First-principles data

Formula; Symmetry; Functional; Remark; Highest magnetic moment on any atom [Bohr magnetons]; Saturation magnetisation μ_0M_s [T]; Absolute DOS spin polarization at EF [%]; Energy of the lowest non-ferromagnetic order relative to the ferromagnetic state [meV per magnetic atom]
LuHf₂TaC₄; No. 166; r²SCAN; the magnetic order is undecided; 0.31; 0.00; 0.00; -2